formula  method  P-F internuclear distance to the outgoing ligand in the undissociated reactant [Å]  total Wiberg-Mayer bond order to the dissociating ligand  relaxed force constant of the cleaved bond, before cleavage [N/m]  Bader fragment charge of the leaving ligand before dissociation [e]  unrelaxed electronic dissociation energy [kJ mol⁻¹]
the gas-phase reaction PF4 → PF3 + F  PBE0-D3(BJ)  1.603  0.70  404  -0.78  256